Computed values

Compound, Case, Theory, Remark, Result
O_i in a-In-Ga-O (In:Ga = 2:1), "at a site where it rests at charge 0 as a peroxide ion, with O bonded to In at 2.14 Å, In at 2.15 Å, and O bonded to In at 2.27 Å, In at 2.28 Å, In at 2.63 Å, Fermi level at the conduction band minimum, against ½O2", DD-PBE0, "a learned potential made the glass; not checked against measurements, and a related check on crystals missed; one site in one model", formation energy (charge -2) -1.18 eV
CFO adsorbed on Ir(211), -, RPBE//rev-vdW-DF2, the same calculation in rev-vdW-DF2 missed its lab check, "formation energy (against H2O(g), CH4(g), HF(g) and H2(g)) 1.57 eV"